Crystal	Symmetry	Theory	Result
Sr₇Cu₁₆MgO₂₄	#8	r2SCAN+U	largest atomic magnetic moment 0.60 μB; μ_0M 0.00 T
Eu₃GeO	#74	r2SCAN meta-GGA	largest atomic magnetic moment 6.67 μB; μ_0M 2.06 T; Fermi-level spin polarization magnitude 100 %; energy by which FM order is favored over the best competing order 22 meV per magnetic atom
PaMnSi2	Pnma	r2SCAN+rVV10	largest atomic magnetic moment 2.55 μB; μ_0M 0.00 T; Fermi-level spin polarization magnitude 0.00 %; energy by which FM order is favored over the best competing order -20 meV per magnetic atom
Sc₆CoRu₅	#71	r2SCAN meta-GGA	largest atomic magnetic moment 1.31 μB; μ_0M 0.00 T; Fermi-level spin polarization magnitude 0.00 %; energy by which FM order is favored over the best competing order -20 meV per magnetic atom